DFT results

Within rev-vdW-DF2, the band of the Si-O stretch of O bonded to Hf and Si (mixed with the C-C stretch of CH3 bonded to C; the higher in wavenumber of 2 such; one mode per cell) at the reacting site before the step (O)2Hf(NEtMe)2* + H2O → (O)2Hf(NEtMe)(OH)* + HNEtMe (earlier: Hf(NEtMe)4 binds at O-H and loses NEtMe as HNEtMe, then the grafted group loses NEtMe as HNEtMe to another O-H) on amorphous SiO2 with 4.1 OH per nm² (1.5 nm² cell) (remark: one small patch, and a learned potential made the glass) is found to have an average length of the stretching bonds of 1.612 angstrom.
Within r2SCAN+rVV10, the band of the antisymmetric Si-C stretch of C bonded to four Si (mixed with the rock of SiH3 bonded to C; the lower in wavenumber of 2 such; 2 modes per cell) at the reacting site after the step Si2H6(g) → SiH3* + SiH3* (at the two atoms of one dimer (bare Si and bare C)) on H/Si(001)-(2×1) (fully covered apart from the reacting sites) (2.4 nm² supercell) (remark: the product may have lower forms) is found to have an average length of the stretching bonds of 1.978 angstrom and a bond-parallel Cartesian force constant k∥ between the two bonded atoms of 6.6 eV/Å².
Within r2SCAN+rVV10, the band of the symmetric N-H stretch of weakly hydrogen-bonded NH2 bonded to Si (one mode per cell) at the reacting site after the step N-H* + SiMe3(NMe2) → N-SiMe3* + HNMe2 on amorphous Si3N4 surface terminated with 4.3 NH2 and 4.3 NH groups per nm² (1.2 nm² supercell) (remark: one small patch, and a learned potential made the glass; the product may have lower forms) is found to have an average length of the stretching bonds of 1.018 angstrom, a bond-parallel Cartesian force constant k∥ between the two bonded atoms of 39.7 eV/Å² and a length of the H···N hydrogen bond of 2.48 angstrom.